Simulation summary

crystal & system & method & remark & result \\
\hline
amorphous InGaZnO4 of low density (5.24 g/cm³) & O atom (bonded to 1 In, 1 Ga and 1 Zn; 2.07 Å from the defect) at an O vacancy holding two H (charge +2; as one H on metal and a hydroxyl; the missing O was bonded to 2 Ga and 2 Zn; nearest metals Ga at 1.8 Å, Ga at 1.9 Å, Zn at 2.6 Å, Zn at 3.4 Å and Zn at 3.6 Å) & DFT-r2SCAN & such values missed their lab check; a learned potential made the glass; includes a lasting rearrangement of the glass & ¹⁷O quadrupolar coupling constant C_Q 3.28 MHz; EFG asymmetry parameter η 0.38 \\
amorphous In-Ga-Zn oxide (In:Ga:Zn = 5:1:3) & O atom (bonded to 1 In and 2 Zn; to 1 In and 3 Zn without the defect; 3.13 Å from the defect) at interstitial H (charge -1; as H on metal; nearest metals Zn at 1.7 Å, In at 2.0 Å, In at 3.0 Å, Zn at 3.1 Å and In at 3.5 Å) & HSE06 on r2SCAN geometries & such values missed their lab check; a learned potential made the glass; usually not the lowest form at this charge & ¹⁷O quadrupolar coupling constant C_Q 2.90 MHz \\
non-crystalline In–Ga–Zn oxide with [In]:[Ga]:[Zn] = 2:1:2 & O atom (bonded to 2 In and 1 Ga at 1.90 to 2.11 Å), quenched, defect-free, sample ID 2 & r2SCAN with semicore states & such values missed their lab check; a learned potential made the glass & ¹⁷O quadrupolar coupling constant C_Q 5.13 MHz \\
non-crystalline In–Ga–Zn oxide with [In]:[Ga]:[Zn] = 3:1:2 & O atom (bonded to 1 Ga and 2 Zn; to 2 Ga and 2 Zn without the defect; 3.69 Å from the defect) at interstitial H (charge +1; as a hydroxyl; nearest metals In at 2.5 Å, Zn at 2.5 Å, Zn at 2.5 Å, Ga at 2.7 Å and Ga at 3.0 Å) & HSE06 on r2SCAN geometries & such values missed their lab check; a learned potential made the glass & ¹⁷O quadrupolar coupling constant C_Q -3.57 MHz \\